DFT results

Compound; Space group; Method; Volume per atom [Å3/atom]
LaCu₇O₁₂; No. 204; DFT (r2SCAN); 9.7
double perovskite Cs₂NaInCl₆; -; r2SCAN+rVV10; 28.6
MgZnTe2; R3m; r2SCAN+rVV10; 30.7
Ti2Fe4Al3; P-3m1; DFT (r2SCAN); 12.6
FrCaBO₃; No. 198; DFT (r2SCAN); 18.5
Ag₄TiSe₄; No. 121; r2SCAN+rVV10; 24.3
AgInGeSe₄; No. 82; r2SCAN+rVV10; 25.9
MgFeGaO4; Imma; r2SCAN+U; 10.6